When Y2RuO6 (C2/c) is calculated with r2SCAN, the average volume per atom is 12.7 A^3/atom.
We ran r2SCAN+rVV10 on orthorhombic Ga₂FeS₅ (Pmn2₁) and found that its average volume per atom is 18.3 A^3/atom.
When trigonal AlZnN (P3m1) is calculated with r2SCAN, the average volume per atom is 12.2 A^3/atom.
When ScZr3N5 (P21/m) (no spin) is calculated with r2SCAN, the average volume per atom is 13.1 A^3/atom.
When Na4Li7Cu3SnTe9 (C2221) is calculated with r2SCAN, the average volume per atom is 25.0 A^3/atom.
We ran r2SCAN on tetragonal InY₄N₅ (P4/mmm) and found that its average volume per atom is 16.9 A^3/atom.
When AlTi2N3 (P-3m1) (no spin) is calculated with r2SCAN, the average volume per atom is 9.1 A^3/atom.
We ran r2SCAN on tetragonal AuCd₂TlS₄ (I4/m) and found that its average volume per atom is 23.8 A^3/atom.
When orthorhombic Zn₂NiMnHfGe₄ (Cmcm) is calculated with r2SCAN, the average volume per atom is 15.5 A^3/atom.
When Sc2SbTe5 (P1) is calculated with r2SCAN+rVV10, the average volume per atom is 31.3 A^3/atom.
When monoclinic W₂SiO₆ (P2₁/c) is calculated with r2SCAN, the average volume per atom is 11.6 A^3/atom.
We ran r2SCAN+rVV10 on orthorhombic Ti₂HfO₆ (Pbcn) (without spin polarization) and found that its average volume per atom is 10.4 A^3/atom.
We ran r2SCAN on tetragonal SnRu₂Co₂Sc₂Sb (P4mm) and found that its average volume per atom is 15.5 A^3/atom.
We ran r2SCAN on rhombohedral Ga₄Co₈Fe₃Hf (R3̄m) and found that its average volume per atom is 11.9 A^3/atom.
We ran r2SCAN+rVV10 on monoclinic TaGa₂Cu₂Se₅ (Pm) and found that its average volume per atom is 21.6 A^3/atom.
We ran r2SCANh on trigonal Bi₂Pb₃Ag₂Ba₂Na₂Te₇ (P3m1) and found that its average volume per atom is 35.6 A^3/atom.